Simulation summary

formula & space group & functional & density ρ [g/cc] & average nearest-neighbour interatomic distance [angstrom] & cell parameter a [angstrom] & cell parameter along the c axis [angstrom] & average of the 14 shortest interatomic distances from the Ta site [angstrom] \\
\hline
AlRuTa & No. 107 & r2SCAN & 11.26 & 2.640 & 3.061 & 9.730 & 2.897 \\